Task: estimate the r2SCAN+rVV10 result for rhombohedral B2SeS in R-3m.
Answer: theoretical density 3.68 g/cc, energy relative to competing phases 38 meV per atom and E_coh 4.92 eV per atom

Task: estimate the r²SCAN result for hexagonal TaNaSe2 in P6_3/mmc.
Answer: theoretical density 7.45 g/cc, energy relative to competing phases -5 meV per atom and E_coh 4.62 eV per atom